{"compound": "low-density amorphous InGaZnO4 (4.75 g/cm³)", "system": "O atom (bonded to 2 In and 1 Zn; 2.85 Å from the defect) at an O vacancy (charge 0; the missing O was bonded to 1 In and 2 Zn; nearest metals In at 2.0 Å, Zn at 2.2 Å, Zn at 2.6 Å, Ga at 3.1 Å and Ga at 3.3 Å)", "method": "DFT-r2SCAN", "remark": "such values missed their lab check; a learned potential made the glass; includes a lasting rearrangement of the glass", "oxygen-17 quadrupolar coupling C_Q [MHz]": 4.87, "ηQ": 0.50}